At the r²SCAN-D4/SMD//B3LYP-D4 level, Si–N bond rupture upon HF attack on the silicon nitride model compound Si(NHSiH3)(NH2)2-NHSiH3 in aqueous media (associative attack at 1 molar etchant, with 3 more water molecules included explicitly) (remark: this method missed its lab check; probably overstates the barrier, as another protonated group would leave first; ωB97M-V's Si-N barriers are far below those from measured etch rates) shows an effective activation Gibbs energy at 25 °C (maximum rise above the lowest preceding minimum, reactants included) of 56.1 kJ mol⁻¹ and a log10(k_Eyring/s⁻¹) per bond at 25 °C with 1 mol/L etchant of 3.0.
At the ωB97M-V//ωB97X-D3(BJ) level, the gas-phase dissociative ionization e⁻ + TiHCl3 → TiCl3⁺ + H + 2 e⁻ (remark: not checked against measurements) shows a thermochemical reaction threshold ΔE(0 K) of 11.19 eV.
At the PBE0-D3(BJ) level, the gas-phase reaction [InI3]2 → 2 InI3 shows a ΔH_298K of dissociation of 101.6 kJ mol⁻¹ and a reaction entropy ΔSr (298 K, 1 bar) of 176 J/(mol K).
At the optB88-vdW//r²SCAN+rVV10 level, AlCl3 adsorbed on methylated amorphous SiO2 as a model for SiOCH, with 2.8 Si–CH3 nm⁻² and 1.4 OH nm⁻² (1.45 nm² of surface per supercell) (remark: not checked against measurements; one patch of a glass that a learned potential made; the slab may have a lower form) shows a molecular adsorption energy (negative if bound) of -1.42 eV.